Crystal, Case, Method, Remark, Vacuum level step across the film (positive-polarization side minus negative-polarization side) [eV]
"self-supporting (011)-cut sheet of orthorhombic HfO₂ (polar space group Pmn2_1, No. 31) made up of 5 layers of cations", "indexed on a 3.4 × 5.1 × 3.8 Å cell, with 1 × (OH⁻ added on the positive face and H⁺ added on the negative face) per 43 Å² cell, faces named by its polarization as cut", r²SCAN on r²SCAN+rVV10 geometries, "not checked against measurements; the film left that phase as it relaxed, and what it became depends on the search; sensitive to the arrangement of H", -1.17